| compound | case | functional | remark | result | measured |
|---|---|---|---|---|---|
| Al(111)/Al2O3(100) (β-gallia structure) | - | r2SCAN+rVV10 | this method failed a lab check: a work of adhesion's change between two substrates | ideal work of separation (W_sep) 0.35 J/m^2; work of adhesion (limited to the metal's work of cohesion) 0.35 J/m^2; θ_c 131 deg | Al on Al2O3: work of adhesion = 0.95 J/m² (liquid metal, at metal's melting point) |
| cubic Nb3Sn(100)/cubic BeS(100) | - | r2SCAN+rVV10 | this method failed a lab check: work of separation | separation work 1.82 J/m^2 | - |
| S substituting for Si at the TiN(001)/Si(001) interface | 1.35×10¹⁴ cm⁻² | HSE06 | a coarse k-mesh; a lone dopant may differ; an idealized interface; the same calculation in r2SCAN failed its lab check | Δφ_Bn, doped minus clean interface 0.03 eV | - |
| cubic SrTl(111)/hexagonal V2AlC(0001) | - | r2SCAN+rVV10 | - | separation work 2.69 J/m^2; shortest film–substrate distance 2.86 Å; contact potential -1.38 eV | - |